DFT results

compound & method & remark & result \\
\hline
insertion reaction of CFCl with the H$_{3}$Si–SiH$_{3}$ σ bond & CCSD(T) at the basis limit & - & insertion barrier height 29.55 kJ/mol; net energy change from reactants to products -256.92 kJ/mol; triplet energy of the inserting species relative to its singlet 154.64 kJ/mol \\
As for Si in plane 3 (site 4, with 4 Si as neighbours) at a contact of amorphous Ti0.50Si0.50 on Si, sample 15 & r2SCAN (our DFT code, on VASP's structure, k points: 4) & - & bulk-to-site segregation energy -0.49 eV; ΔΦ$_{Bn}$ -0.435 eV \\
O/Zn(0001) at +2% strain & r2SCAN (our DFT code, four layers) & - & adsorption energy of atomic oxygen at 1/4 monolayer coverage -2.10 eV; differential E$_{ad}$ of O (θ from 1/4 to 1/2 ML) -1.75 eV \\
carbon jump from one O-site NH to another via Si⁴⁺, around site 4 (Si-O-Si bond angles 126° and 162°) in model A of the Si(001)/SiO$_{2}$ interface strained by -3.0% & HSE06 & - & energy difference for the hop (final minus initial) 1.92 eV; migration barrier height ΔE$_{m}$ 3.64 eV \\
O hopping along O-V(for Si³⁺)-CH2(for O) in amorphous SiO2 with an oxygen vacancy (around 110: Si-O-Si 148° and 155°) & PET-MAD (a learned potential) & - & migration barrier height ΔE$_{m}$ 0.15 eV \\
amorphous Ti$_{0.50}$(Si,Ge)0.50 contact to Si$_{0.5}$Ge$_{0.5}$ (sample 9) with one Ge atom in the film (site 8, coordinated to 6 Ti and 1 Ge) replaced by As & r2SCAN & - & volume change on adding the dopant 2.88 Å3; E$_{res}$ after dopant removal 2e-05 eV; size of the volume change retained after the dopant is taken out 0.55 Å3 \\
Sb-doped a-Ti$_{0.50}$Si$_{0.50}$/Si contact (wide-cell sample 1, dopant on Si site 8 in plane 5, with 4 Si neighbors) & HSE06 + SOC & - & bulk-to-site segregation energy -0.42 eV; ΔΦ$_{Bn}$ -0.400 eV \\
oxygen adlayer on a Ru(0001) slab at -2% strain with the second metal layer replaced by Rh & BEEF-vdW (VASP, free layers: 3, k points: 12, layers: 7) & - & adsorption energy of atomic oxygen at 1/4 monolayer coverage -2.72 eV \\
insertion reaction of Al(NH$_{2}$) with the H$_{3}$Si–SH σ bond & CCSD(T) at the basis limit & - & complex binding energy 10.00 kJ/mol; insertion barrier height 60.36 kJ/mol; net energy change from reactants to products -154.47 kJ/mol \\
O/Re(0001) at -3% strain & BEEF-vdW (VASP, free layers: 2, layers: 4) & - & adsorption energy of atomic oxygen at 1/4 monolayer coverage -3.20 eV; differential E$_{ad}$ of O (θ from 1/4 to 1/2 ML) -3.05 eV; E$_{ads}$(O) from 1/2 to 1 ML -2.66 eV \\
O/Zn(1 ML)/Os/Re(0001) (ε = +3%) & PET-MAD (a learned potential) & - & adsorption energy of atomic oxygen at 1/4 monolayer coverage -3.66 eV; differential E$_{ad}$ of O (θ from 1/4 to 1/2 ML) -3.37 eV; E$_{ads}$(O) from 1/2 to 1 ML -1.33 eV; surface-normal vibrational wavenumber of O at 1/4 ML 349 cm^-1 \\
Σ5(310) grain boundary in Cu with C at interstitial site 2, substitutional C at the expanded site and substitutional S at the compressed site & LDA (VASP, on a learned potential's structure, mesh ang: 32) & - & energy of segregation per defect -1.05 eV; grain boundary energy per unit area -1.51 J m⁻² \\
Σ = 5 (310) molybdenum grain boundary with sulfur segregated to the tight substitutional site & LDA (CP2K, on a learned potential's structure, transmission mesh ang: 130) & - & area-specific resistance 1.321 fΩ m² \\
B hopping along Si³⁺-Si³⁺-Se(for O) at a thick Si(001)/SiO2 interface, model G (entry 3: Si-Si 2.28 Å, Si-O-Si 126°) & HSE06 & - & formation energy with the atom's chemical potential taken in crystalline Si 2.13 eV; energy difference for the hop (final minus initial) 0.850 eV; migration barrier height ΔE$_{m}$ 1.93 eV \\
B jump along Si(0)-Si(2+)-O in model B of the SiO$_{2}$/Si(001) interface (entry 20, with Si-Si distance 2.36 Å and Si-O-Si angle 142°) & r2SCAN (CP2K, relaxed, force limit: 0.015) & - & formation energy with the atom's chemical potential taken in crystalline Si 2.95 eV \\
a-Ni$_{0.50}$Si$_{0.50}$/Si interface model 1 with B_Si in plane 3 (site 1, 4 Si in the first shell) & HSE06 + SOC & - & bulk-to-site segregation energy -0.57 eV; ΔΦ$_{Bn}$ 0.467 eV \\
σ-bond insertion of BBr into H$_{3}$Si–Cl & CCSD(T) (PySCF, basis: cc-pV(T+d)Z) & - & insertion barrier height 33.87 kJ/mol \\
oxygen on Co(0001), after 3 L of O2 at 300 K & kinetic Monte Carlo on the mean of r2SCAN and BEEF-vdW & a bulk oxide is more stable & surface coverage of O atoms 0.31 ML \\
oxygen on Mo(110), after 5 L of O2 at 300 K & BEEF-vdW (VASP) & - & differential adsorption energy of atomic oxygen at the coverage reached -3.44 eV; average adsorption energy per O atom -3.77 eV \\
O migration along CH$_{2}$–Si⁴⁺–CH$_{2}$ (each CH$_{2}$ substituting for O) at the Si(001)/SiO$_{2}$ interface under +7.0% strain (model A, around site 10, Si–O–Si angles 134° and 118°) & HSE06 (CP2K, on relaxed structures) & - & energy difference for the hop (final minus initial) -0.410 eV \\
Σ = 11 (113) boundary in copper with sulfur segregated to the large-volume substitutional site in a supercell 3 times the base cell & r2SCAN & - & energy of segregation per defect -0.23 eV; grain boundary energy per unit area 0.24 J m⁻²; GB excess volume 0.627 angstrom \\
a Σ13(510) grain boundary in Cu with C for its tight atom & r2SCAN (CP2K, on a learned potential's structure, mesh ang: 28, transmission mesh ang: 130) & - & area-specific resistance 0.383 fΩ m² \\
Al substituting for Ge in the amorphous Ti$_{0.50}$(Si,Ge)0.50 contact film on Si$_{0.5}$Ge$_{0.5}$ (site 17 with 5 Ti, 1 Ge and 3 Si neighbors, wide sample 3) & r2SCAN (our DFT code, on VASP's structure) & - & bulk-to-site segregation energy -0.48 eV; ΔΦ$_{Bn}$ 0.011 eV \\
a-Ti$_{0.33}$Si$_{0.67}$/Si interface model 2 with P_Si in plane 3 (site 1, 4 Si in the first shell) & r2SCAN (VASP, relaxed) & - & bulk-to-site segregation energy -0.6 eV; ΔΦ$_{Bn}$ -0.555 eV; volume change on adding the dopant 0.793 Å3 \\
a Σ17(410) grain boundary in Cu with O in hole 1 and O in hole 2 & r2SCAN & - & energy of segregation per defect -1.26 eV; grain boundary energy per unit area -0.55 J m⁻²; GB excess volume 0.888 angstrom \\
P for Ge in the film (site 1, with 1 Ti and 4 Ge as neighbours) at a contact of amorphous Ti0.33(Si,Ge)0.67 on Si0.5Ge0.5, sample 2 & HSE06 + SOC & - & bulk-to-site segregation energy -1.07 eV; ΔΦ$_{Bn}$ -0.134 eV \\
Σ17(334) grain boundary in molybdenum containing an interstitial carbon impurity at site 1 & LDA (VASP, on a learned potential's structure, mesh ang: 32) & - & energy of segregation per defect -2.13 eV \\
chemisorbed O on 1 ML Rh/Os(0001) strained by +3% & HSE06 (our DFT code, free layers: 2, k points: 16, layers: 4) & - & adsorption energy of atomic oxygen at 1/4 monolayer coverage -1.84 eV; change in surface work function upon adsorption of 1/4 ML 0.53 eV \\
Cu Σ11(113) grain boundary & LDA (CP2K, on a learned potential's structure, transmission mesh ang: 130) & - & area-specific resistance 0.061 fΩ m² \\
chemisorbed oxygen on Ti(0001) dosed at 300 K with 36.5 L of O$_{2}$ & kinetic Monte Carlo on the mean of r2SCAN and BEEF-vdW & a bulk oxide is more stable & surface coverage of O atoms 0.91 ML \\
B for Si in plane 4 (site 4, with 4 Si as neighbours) at a contact of amorphous Ti0.50Si0.50 on Si, sample 14 & a tunnelling model on HSE06 + SOC & - & log10 of the specific contact resistivity in Ω·cm² -9.14 \\
substitutional S on Si site 1, coordinated by 2 Ti and 4 Si, on the film side of the interface between Si and amorphous Ti$_{0.50}$Si$_{0.50}$ (wide sample 4) & HSE06 + SOC & - & bulk-to-site segregation energy -3.43 eV; ΔΦ$_{Bn}$ 0.085 eV \\